{"formula": "InAl2BN4", "sg": "P-42m", "case": "neutral indium vacancy defect (VIn), 32-atom cell", "xc": "DSH", "calculated widest DOS gap near the Fermi level E_F [eV]": 1.694, "calculated HOMO-LUMO gap [eV]": 1.694, "net magnetic moment of the simulation cell (spin only) [μB]": 3, "highest spin magnetic moment among all atomic sites [μB]": 0.520}